{"formula": "cubic sodium thioantimonate", "xc": "MACE-MPA-0 (machine-learned potential)", "formation enthalpy [eV per atom]": -0.78}
{"formula": "ordered MgSiP1.5Sb0.5", "sg": "C2", "xc": "GGA-PBEsol", "bulk modulus B [GPa]": 65}
{"formula": "CaO3", "sg": "Aea2", "xc": "MACE-MPA-0 (machine-learned potential)", "bulk modulus B [GPa]": 80}
{"formula": "AlB2 (aluminum diboride)", "sg": "P6/mmm", "xc": "LDA", "atomic volume [Å³ per atom]": 8.3}
{"formula": "AlTi2", "sg": "P63/mmc", "xc": "HSE06", "formation enthalpy [eV per atom]": -0.35}
{"formula": "NaHClBr", "sg": "Cm", "case": "under biaxial strain of +1.5% in the (100) plane, other dimensions fixed", "xc": "HSE06+BSE", "Eb (lowest direct exciton) [eV]": 1.017, "first bright exciton energy EX [eV]": 4.617, "real part of the complex refractive index at 589 nm with excitonic effects": 1.832}
{"formula": "LaScPt2Ge2", "sg": "P-3m1", "xc": "HSE06", "D(E) averaged from about 0.2 eV below to about 0.2 eV above EF [states/eV per atom]": 0.254, "VRH shear modulus G [GPa]": 57.82, "Young's modulus (Voigt–Reuss–Hill average) [GPa]": 150.0, "elastic constant C11 [GPa]": 247.9, "elastic constant C12 [GPa]": 121.3, "elastic constant C13 [GPa]": 59.44}
{"formula": "ordered Cd0.5Zn0.5Se0.25Te0.75", "sg": "R3m", "xc": "SCAN", "remark": "doubtful: it includes the strain energy of another functional's geometry", "formation enthalpy [eV per atom]": -0.49}